| Crystal | Symmetry | Theory | Result |
|---|---|---|---|
| intermetallic Ti2TcGa | P4/mmm, no. 123 | DFT-r2SCAN | σ_abs/V for a small spherical nanoparticle in water at λ = 400–700 nm 7.4 μm²/μm³; σ_abs/V for a small spherical nanoparticle in water at λ = 700–1350 nm 3.3 μm²/μm³ |
| barium calcium bismuth oxide Ba2CaBiO5 | Cmc21, no. 36 | DFT-r2SCAN | reflectance dip wavelength 650 nm; reflectance R(λ_dip) 10 % |